Q: What does hybrid DFT (HSE06) give for ordered Ta0.5Nb0.5W0.5Mo0.5 (I4/mmm, No. 139)?
A: The computed E_g is 0.00 eV.